When Sr2ZrTiO6 (space group C2/m) is calculated with r2SCAN+D3(BJ)-ATM, the static ε_r is 67.8.